With PET-OMAD-S (machine-learned potential), we obtain for ordered InP0.4As0.6 in Cm, No. 8 (P = 1.5 GPa) (remark: without LO-TO splitting) a top zone-centre optical mode of 325 cm⁻¹. With PBEsol, we obtain for CaCuPtSi2 in I-4m2, No. 119 (under biaxial strain of +2.4% in the (001) plane) a calculated band gap Eg of 0.0 eV. Calculations on ordered W0.5Mo0.5Si in P21/m, No. 11 with r2SCAN (remark: doubtful) yield an intrinsic resistivity at 300 K of 25 μΩ-cm. With PBEsol, we obtain for NiZnAl4 in I41/amd a min. optical phonon freq. at Γ (imag. as negative) of 142.1 cm⁻¹, a phonon-limited basal-plane resistivity at 300 K of 6.352 μΩ-cm, a phonon-limited resistivity along the c axis at 300 K of 5.694 μΩ-cm, an electron-phonon mass enhancement parameter λ of 0.294 and a 300 K electron mean free path of 17.99 nm. Calculations on TiV3 in P4/mmm with MACE-MPA-0 (machine-learned potential) yield a min. optical phonon freq. at Γ (imag. as negative) of 72.88 cm⁻¹. With PBEsol, we obtain for CuGa3P2Te2 in P-4m2, No. 115 (remark: without LO-TO splitting) a top zone-centre optical mode of 340 cm⁻¹. Calculations on Mg2ZrS3O in Cm with r2SCAN yield a mean electronic dielectric constant ε∞ of 4.645 and a direction-averaged n(0) of 2.155. Calculations on LaCoNiAs2 in I-4m2, No. 119 with PBEsol yield a compression modulus of 113 GPa. With HSE06, we obtain for Ti3Zn2Cd in Cmmm, No. 65 (constrained to the Ti3Zn2Ga lattice) (remark: without LO-TO splitting) a top zone-centre optical mode of 285 cm⁻¹. Calculations on KAlSbH in R3m with PBEsol yield a static dielectric constant κ of 10. Calculations on ordered InP0.5As0.5 in I-42d, No. 122 with HSE06 yield a calculated band gap Eg of 0.9 eV. Calculations on Ag2HgGeSe3Te in Cm (at 4 GPa) with HSE06 yield a calculated band gap Eg of 0.6 eV. With PBEsol, we obtain for CdSiN2 in I-42d, No. 122 (under biaxial strain of -1.2% in the (001) plane) a static dielectric constant κ of 11. Calculations on Ag2AlInSeS3 in P1, No. 1 with SCAN (remark: doubtful: it includes the strain energy of another functional's geometry) yield a formation energy referenced to the C2 phases of Ag2In2SeS3 and Ag2Al2SeS3 of 1.096 meV/atom. With LDA, we obtain for TiPtAu2 in Cmcm, No. 63 a DOS within ~0.2 eV of EF of 0.768 states/eV per atom. With LDA, we obtain for GeSi2 in C2/m, No. 12 (remark: doubtful: it includes the strain energy of another functional's geometry) an E_f of 0.0 eV per atom.